Simulation summary

Q: What does r2SCAN ΔSCF on r2SCAN+rVV10 geometries give for a Ti atom (in C6H15O3Ti; bonded to 3 O, and to 2 O of the surface) of the adsorbed product of the step O-H* + Ti(OEt)4 → O-Ti(OEt)3* + EtOH on hydroxylated (001) face of anatase-phase TiO2 bearing 4.7 terminal OH groups per square nanometer (surface coverage 0.78 nm⁻²) (remark: its lab check passed, but had no case like this; the real surface's full reconstruction is left out; its calibration, in a metal, may not carry over; the product may have lower forms; less sure for a transition metal in a compound)?
A: The Ti 2p3/2 BE (vs. E_vac of the adsorbate-free surface, one-point calibration to experiment) is 462.92 eV.